Simulation summary

* Co-Ni-Pt compound Co₂Ni₄Pt₃ (C2/m): DFT-r2SCAN μ0M 0.87 T, spin polarization ratio at the Fermi level -69 %
* Y-Hf-Pd compound Y₄HfPd₁₅ (P4/mmm): DFT-r2SCAN formation enthalpy -0.89 eV/atom
* ZrTi3Rh6 (P21/m): DFT-r2SCAN Zr 4d orbital occupancy per atom 2.9, Zr 4d-band center vs. EF (occupied states) -2.84 eV, Ti 3d orbital occupancy per atom 2.7, Ti 3d-band center vs. EF (occupied states) -2.85 eV, Rh 4d orbital occupancy per atom 8.3, Rh 4d-band center vs. EF (occupied states) -3.08 eV
* Ce₅YS₆ (cerium yttrium sulfide) (C2/m): DFT-HSE06 computed band gap 0.00 eV
* K₃CmF₈ (I4/mmm): DFT-r2SCAN electron band mass 18.00 mₑ
* Y-Rh-In compound Y₂RhIn (P4/mmm): DFT-r2SCAN ε1 at 633 nm 0.36, imaginary part of the dielectric function at 633 nm 14
* C₁₈H₁₅AgN₄O₄ (P1̄): r2SCAN+rVV10 splitting of the top two valence bands 0.47 eV
* Fe2CrGe (F-43m): DFT-r2SCAN absorption cross section per unit volume of a small sphere in water from 400 to 700 nm 12 μm²/μm³, absorption cross section per unit volume of a small sphere in water from 700 to 1350 nm 3.2 μm²/μm³